Calculated properties

* GaS(0001) (P6$_{3}$/mmc)/Cu$_{2}$O(111) (Pn-3m) heterointerface: r²SCAN+rVV10 with HSE06 band edges valence offset (film less substrate) -0.953 eV, conduction offset (film less substrate) -0.628 eV
* CuBS$_{2}$(110) (I-42d)/K$_{2}$PtS$_{2}$(001) (Immm) heterointerface: r²SCAN+rVV10 with HSE06 band edges valence offset (film less substrate) -1.63 eV, conduction offset (film less substrate) -1.29 eV
* CdSe(110) (F-43m)/Lu$_{2}$O$_{3}$(110) (Ia-3) heterointerface: r²SCAN+rVV10 with HSE06 band edges valence offset (film less substrate) 1.66 eV, conduction offset (film less substrate) -2.66 eV
* AuBr(001) (P4$_{2}$/ncm)/Si(100) (Fd-3m) heterointerface: r²SCAN+rVV10 with HSE06 band edges valence offset (film less substrate) -0.285 eV, conduction offset (film less substrate) 1.10 eV
* CaWO$_{4}$(001) (I4$_{1}$/a)/BaCO$_{3}$(101) (Pnma) heterointerface: r²SCAN+rVV10 with HSE06 band edges valence offset (film less substrate) -0.287 eV, conduction offset (film less substrate) -0.971 eV
* P63/mmc MoS2(0001) on F-43m AlP(110): r²SCAN+rVV10 with HSE06 band edges valence offset (film less substrate) 0.604 eV, conduction offset (film less substrate) -0.215 eV
* SiO$_{2}$(001) (I-42d)/GaP(100) (F-43m) heterointerface: r²SCAN+rVV10 with HSE06 band edges valence offset (film less substrate) -3.54 eV, conduction offset (film less substrate) 2.08 eV
* CaO(100) (Fm-3m)/Ca$_{2}$Ta$_{2}$O$_{7}$(100) (Fd-3m) heterointerface: r²SCAN+rVV10 with HSE06 band edges valence offset (film less substrate) 0.383 eV, conduction offset (film less substrate) 1.98 eV
* ZnSnAs$_{2}$(110) (I-42d)/MgF$_{2}$(101) (P4$_{2}$/mnm) heterointerface, fit 2: r²SCAN+rVV10 with HSE06 band edges valence offset (film less substrate) 5.45 eV, conduction offset (film less substrate) -3.54 eV
* Fe$_{2}$O$_{3}$(0001) (R-3c)/Al$_{2}$O$_{3}$(0001) (R-3c) heterointerface: r²SCAN+rVV10 with HSE06 band edges valence offset (film less substrate) 0.866 eV, conduction offset (film less substrate) -3.89 eV
* KN$_{3}$(001) (I4/mcm)/BaSnO$_{3}$(110) (Pm-3m) heterointerface, fit 2: r²SCAN+rVV10 with HSE06 band edges valence offset (film less substrate) 1.88 eV, conduction offset (film less substrate) 4.82 eV
* ZnS(100) (F-43m)/Ca$_{4}$Sb$_{2}$O(001) (I4/mmm) heterointerface: r²SCAN+rVV10 with HSE06 band edges valence offset (film less substrate) -1.88 eV, conduction offset (film less substrate) 0.161 eV
* R-3m NaScO2(0001) on P63mc Al4SiC4(10-10): r²SCAN+rVV10 with HSE06 band edges valence offset (film less substrate) -1.25 eV, conduction offset (film less substrate) 2.60 eV
* CdSe(110) (F-43m)/Cs$_{2}$O(0001) (R-3m) heterointerface, fit 2: r²SCAN+rVV10 with HSE06 band edges valence offset (film less substrate) -1.39 eV, conduction offset (film less substrate) -2.27 eV
* SrSnO$_{3}$(001) (Pnma)/GaAs(110) (F-43m) heterointerface: r²SCAN+rVV10 with HSE06 band edges valence offset (film less substrate) -3.58 eV, conduction offset (film less substrate) -1.31 eV
* CdTe(110) (F-43m)/CuInS$_{2}$(110) (I-42d) heterointerface: r²SCAN+rVV10 with HSE06 band edges valence offset (film less substrate) -0.0888 eV, conduction offset (film less substrate) 0.0142 eV
* InP(110) (F-43m)/LaSF(101) (P4/nmm) heterointerface, fit 4: r²SCAN+rVV10 with HSE06 band edges valence offset (film less substrate) 1.25 eV, conduction offset (film less substrate) 0.275 eV
* Ia-3 Gd2O3(110) on F-43m GaSb(110): r²SCAN+rVV10 with HSE06 band edges (remark: 4f levels left out) valence offset (film less substrate) -2.52 eV, conduction offset (film less substrate) 2.26 eV
* Bi$_{2}$Se$_{3}$(0001) (R-3m)/MgTi$_{2}$O$_{5}$(001) (Cmcm) heterointerface: r²SCAN+rVV10 with HSE06 band edges valence offset (film less substrate) 0.431 eV, conduction offset (film less substrate) -3.80 eV
* CaAl$_{4}$O$_{7}$(100) (C2/c)/GeO$_{2}$(101) (P4$_{2}$/mnm) heterointerface: r²SCAN+rVV10 with HSE06 band edges valence offset (film less substrate) 0.267 eV, conduction offset (film less substrate) 2.40 eV
* TiO$_{2}$(100) (P4$_{2}$/mnm)/NaI(100) (Fm-3m) heterointerface: r²SCAN+rVV10 with HSE06 band edges valence offset (film less substrate) -1.67 eV, conduction offset (film less substrate) -2.76 eV
* YAlO$_{3}$(001) (Pnma)/Ho$_{2}$O$_{3}$(110) (Ia-3) heterointerface: r²SCAN+rVV10 with HSE06 band edges (remark: 4f levels left out) valence offset (film less substrate) -0.244 eV, conduction offset (film less substrate) 1.58 eV
* PbTiO$_{3}$(210) (P4mm)/GeTe(100) (Fm-3m) heterointerface: r²SCAN+rVV10 with HSE06 band edges valence offset (film less substrate) -2.51 eV, conduction offset (film less substrate) 0.0615 eV
* Na$_{3}$Sb(0001) (P6$_{3}$/mmc)/Al$_{2}$O$_{3}$(0001) (R-3c) heterointerface, fit 3: r²SCAN+rVV10 with HSE06 band edges valence offset (film less substrate) 3.58 eV, conduction offset (film less substrate) -3.73 eV
* P63/mmc MgMoN2(10-12) on I4mm BaSrTi2O6(110) [perovskite (100)]: r²SCAN+rVV10 with HSE06 band edges valence offset (film less substrate) 3.27 eV, conduction offset (film less substrate) 1.24 eV
* CuRhO$_{2}$(01-12) (R-3m)/ZnAl$_{2}$Te$_{4}$(001) (I-4) heterointerface, fit 3: r²SCAN+rVV10 with HSE06 band edges valence offset (film less substrate) -0.421 eV, conduction offset (film less substrate) -0.326 eV
* Bi$_{2}$OS$_{2}$(001) (P4/nmm)/La$_{4}$Ti$_{3}$O$_{12}$(10-14) (R-3) heterointerface: r²SCAN+rVV10 with HSE06 band edges valence offset (film less substrate) 1.58 eV, conduction offset (film less substrate) -1.98 eV
* R-3m KLuS2(10-14) on F-43m GaAs(110): r²SCAN+rVV10 with HSE06 band edges valence offset (film less substrate) -1.47 eV, conduction offset (film less substrate) 0.510 eV
* YF$_{3}$(010) (Pnma)/GaSb(110) (F-43m) heterointerface: r²SCAN+rVV10 with HSE06 band edges valence offset (film less substrate) -6.25 eV, conduction offset (film less substrate) 3.45 eV
* KLuS$_{2}$(10-11) (R-3m)/Si(100) (Fd-3m) heterointerface, fit 2: r²SCAN+rVV10 with HSE06 band edges valence offset (film less substrate) -1.61 eV, conduction offset (film less substrate) 0.558 eV
* Zr$_{3}$GeO$_{8}$(001) (I-42m)/GaF$_{3}$(01-12) (R-3c) heterointerface: r²SCAN+rVV10 with HSE06 band edges valence offset (film less substrate) 2.70 eV, conduction offset (film less substrate) 0.650 eV
* F-43m ZnSe(110) on Pnma Bi2S3(100): r²SCAN+rVV10 with HSE06 band edges valence offset (film less substrate) 0.630 eV, conduction offset (film less substrate) 1.35 eV